DFT (r2SCAN) run on InGaAl6Sb8 (Cm) finished: calculated VBM–CBM gap = 0.90 eV